Calculated properties

According to r2SCAN+rVV10, the neutral Ge_Pb defect in PbGe2Br6 (space group R-3m) (36-atom host supercell) has a mean radial displacement of the defect's first coordination shell (positive outward) of -0.186 Å.